rev-vdW-DF2 run on H-transfer step from adsorbed Mo(C2H5)F4 to the Mo(110) surface, Mo(C2H5)F4* → Mo(C2H4)F4* + H* (remark: this method missed its lab check) finished: forward activation barrier from the adsorbed reactant = 0.51 eV